amorphous-phase Ga2O3, H atom (neighbours Ga at 1.66 Å (which has 4 O), Ga at 1.89 Å (4 O); nearest O at 2.37 and 2.38 Å) at interstitial H (charge -1; as H on metal; nearest metals Ga at 1.7 Å, Ga at 1.9 Å, Ga at 2.8 Å, Ga at 3.2 Å and Ga at 3.3 Å); LAK on r2SCAN geometries (remark: such values missed their lab check, which had only other elements; a learned potential made the glass; usually not the lowest form at this charge); C_Q(²H): 0.044 MHz; η (EFG): 0.65
amorphous multicomponent oxide with In, Ga and Zn cations in a mole ratio of 2:3:1, H atom (of a hydroxyl; nearest O at 1.023 and 1.49 Å; its O has Ga at 1.86 Å (which has 4 O), In at 2.11 Å (6 O)) at interstitial H (charge +1; as a hydroxyl; nearest metals Ga at 2.3 Å, In at 2.6 Å, In at 2.7 Å, In at 2.9 Å and In at 2.9 Å); r²SCAN (remark: such values missed their lab check, which had only other elements; a learned potential made the glass); C_Q(²H): 0.143 MHz; η (EFG): 0.18
amorphous multicomponent oxide with In, Ga and Zn cations in a mole ratio of 2:1:2, H atom (neighbours Ga at 1.61 Å (which has 3 O), Zn at 1.86 Å (4 O); nearest O at 2.78 and 2.83 Å) at an O vacancy holding one H (charge +1; as H on metal; the missing O was bonded to 2 Ga and 1 Zn; nearest metals Ga at 1.7 Å, Zn at 2.1 Å, Ga at 2.8 Å, Zn at 2.9 Å and In at 3.4 Å); LAK on r2SCAN geometries (remark: such values missed their lab check, which had only other elements; a learned potential made the glass; includes a lasting rearrangement of the glass); C_Q(²H): 0.080 MHz; η (EFG): 0.12
amorphous In-Zn oxide (In:Zn = 5:1), H atom (neighbours In at 1.77 Å (which has 4 O), In at 1.97 Å (5 O); nearest O at 2.61 and 2.70 Å) at an O vacancy holding one H (charge -1; as H on metal; the missing O was bonded to 3 In; nearest metals In at 1.9 Å, In at 2.0 Å, In at 3.4 Å, In at 3.5 Å and Zn at 3.5 Å); HSE06 on r2SCAN geometries (remark: such values missed their lab check, which had only other elements; a learned potential made the glass; it may ionize in a larger cell; metals trap two of the electrons, and in HSE06 such forms are almost never as stable as charge +1); C_Q(²H): 0.078 MHz; η (EFG): 0.13